Relaxed structures from a DFT study of the reaction HCOOH* → CHOH* + O* on Ru(10-15) precovered with 8.9 O per nm²

They can include metastable forms and reference structures, such as a clean host or a free molecule. Learned potentials proposed many of the starting structures, and made any amorphous part.

A slab (O12Ru80), relaxed in rev-vdW-DF2 with the first 40 atoms held:
92
Lattice="12.5651 0 0 -1.1695 10.7792 0 0 0 22.5" pbc="T T F"
Ru 6.883 0.747 6
Ru 6.591 3.442 6
Ru 6.299 6.136 6
Ru 6.006 8.831 6
Ru 0.308 0.034 6.134
Ru 0.016 2.728 6.134
Ru -0.276 5.423 6.134
Ru -0.569 8.118 6.134
Ru 4.544 1.856 6.804
Ru 4.252 4.551 6.804
Ru 3.96 7.246 6.804
Ru 3.667 9.941 6.804
Ru 10.535 1.143 6.937
Ru 10.242 3.838 6.937
Ru 9.95 6.533 6.937
Ru 9.657 9.227 6.937
Ru 2.498 0.271 7.607
Ru 2.205 2.966 7.607
Ru 1.913 5.661 7.607
Ru 1.621 8.355 7.607
Ru 8.196 2.252 7.741
Ru 7.903 4.947 7.741
Ru 7.611 7.642 7.741
Ru 7.318 10.337 7.741
Ru 0.159 1.381 8.411
Ru -0.134 4.075 8.411
Ru -0.426 6.77 8.411
Ru -0.718 9.465 8.411
Ru 6.149 0.667 8.544
Ru 5.857 3.362 8.544
Ru 5.564 6.057 8.544
Ru 5.272 8.752 8.544
Ru 10.385 2.49 9.214
Ru 10.092 5.185 9.214
Ru 9.8 7.88 9.214
Ru 9.508 10.574 9.214
Ru 3.81 1.777 9.348
Ru 3.518 4.471 9.348
Ru 3.225 7.166 9.348
Ru 2.933 9.861 9.348
Ru 8.352 0.91 10.01
Ru 8.077 3.613 10.016
Ru 7.743 6.286 9.975
Ru 7.477 8.979 10.014
Ru 1.741 0.201 10.117
Ru 1.455 2.881 10.11
Ru 0.869 8.265 10.121
Ru 1.181 5.596 10.152
Ru 5.965 2.002 10.82
Ru 5.672 4.718 10.829
Ru 5.398 7.416 10.811
Ru 5.098 10.085 10.804
Ru 11.961 1.286 10.939
Ru 11.661 4.005 10.923
Ru 11.422 6.714 10.918
Ru 11.077 9.355 10.954
Ru 3.987 0.442 11.644
Ru 3.364 5.818 11.596
Ru 3.717 3.159 11.669
Ru 9.405 5.086 11.738
Ru 9.074 7.831 11.719
Ru 3.115 8.508 11.675
Ru 8.775 10.479 11.671
Ru 9.604 2.412 11.815
Ru 1.272 4.229 12.335
Ru 1.514 1.551 12.411
Ru 1.004 6.878 12.421
Ru 0.651 9.654 12.409
Ru 7.64 0.863 12.491
Ru 7.33 3.437 12.483
Ru 6.976 6.208 12.493
Ru 6.686 8.949 12.478
O 8.823 6.419 13.141
Ru 11.627 5.221 13.185
Ru 12.015 0.045 13.252
O 2.818 0.333 13.297
Ru 11.804 2.678 13.286
O 2.494 3.071 13.314
Ru 4.825 7.386 13.319
Ru 11.181 8.187 13.311
O 1.972 8.381 13.32
Ru 4.557 9.998 13.34
Ru 5.377 1.984 13.39
Ru 5.133 4.627 13.401
O 8.594 2.287 13.589
O -0.203 6.896 14.078
O 10.053 9.264 14.243
O 5.407 0.445 14.644
O 11.538 1.266 14.58
O 11.399 4.064 14.624
O 4.819 6.132 14.648
O 5.105 3.296 14.745
